Task: estimate the PBEsol result for Nb₄VIr₅(101) [P4/mmm] (d_slab = 11.2 Å).
Answer: work function 4.30 eV

Q: What does r2SCAN give for LuAg₄(110) [I4/m] (d_slab = 9.4 Å)?
A: The work function is 4.18 eV.

Q: What does r2SCAN give for Na₆CdGe₂(010) [C2/m] (d_slab = 5.2 Å)?
A: The work function is 2.30 eV.

Task: estimate the r²SCAN+SOC result for Ti₃Pd₄(001) [I4/mmm] (d_slab = 10.2 Å).
Answer: work function 3.44 eV

Q: What does vdW-DF-cx give for Ca₂Pd₂Cu(100) [Fdd2] (d_slab = 4.8 Å)?
A: The work function is 2.87 eV.

Q: What does LDA give for Ti₅Ru₄Ga(110) [P4/mmm] (d_slab = 6.5 Å)?
A: The work function is 4.47 eV.

Task: estimate the r2SCAN result for MgNiSi(100) [P4/nmm] (d_slab = 7.7 Å).
Answer: work function 4.39 eV

Q: What does EV93 give for FeAsSe(110) [P2₁/c] (d_slab = 11.8 Å) (remark: doubtful)?
A: The work function is 4.33 eV.

Q: What does PBEsol give for a (110) film of SrFeN2 (about 9 Å thick (on the ordered crystal's own axes), with As for the outermost N)?
A: The work function is 3.18 eV.

Q: What does PBEsol give for Ca₂W₂N₅(001) [C2/m] (d_slab = 5.7 Å) (remark: doubtful)?
A: The work function is 2.60 eV.

Q: What does PBEsol give for a slab model of the (100) surface of Ti₆RuFe (~11 Å thick ({110} of the parent tetragonal lattice), outermost Fe replaced by Co)?
A: The work function is 4.18 eV.

Q: What does mBEEF give for VCr(010) [Cmmm] (d_slab = 6.2 Å)?
A: The work function is 4.93 eV.

Task: estimate the HSE06 result for the (010) surface of LaZn2GaAl [Imm2] (10.5 Å film).
Answer: work function 3.80 eV

Q: What does r²SCAN+SOC give for RhPt(110) [P4/nmm] (d_slab = 7.7 Å)?
A: The work function is 5.37 eV.

Task: estimate the HSE06 result for niobium diarsenide(110) [C2/m] (d_slab = 9.3 Å).
Answer: work function 5.06 eV

Task: estimate the r²SCAN+SOC result for Ag₈Al(001) [I4/mmm] (d_slab = 8.1 Å).
Answer: work function 4.28 eV

Q: What does r2SCAN give for a slab model of the (100) surface of Sr₂NiO₃Cl (thickness ~8 Å, Co replacing the outermost Ni atoms)?
A: The work function is 4.43 eV.

Task: estimate the PBEsol result for a slab model of the (010) surface of TiIr (~8 Å thick ({110} of the parent tetragonal lattice), outermost Ir replaced by Co).
Answer: work function 4.12 eV

Q: What does PBEsol give for FrCrSe₂(11-20) [R-3m] (d_slab = 5.8 Å)?
A: The work function is 3.03 eV.

Task: estimate the LDA result for LaAg₅Zn₇(100) [C2] (d_slab = 9.1 Å).
Answer: work function 4.50 eV

Task: estimate the r2SCAN result for Ta₃WMo₂(101) [P4/mmm] (d_slab = 9.1 Å).
Answer: work function 3.81 eV

Task: estimate the PBEsol result for MoReS₂Te₂(110) [Imm2] (d_slab = 15.0 Å).
Answer: work function 4.76 eV

Q: What does r2SCAN give for the (10-10) surface of Fe5Sn [P-3m1] (10.6 Å film)?
A: The work function is 3.89 eV.

Task: estimate the rMS-RPBEl result for the (100) surface of Rh3In [Pmmn] (4.5 Å film).
Answer: work function 4.55 eV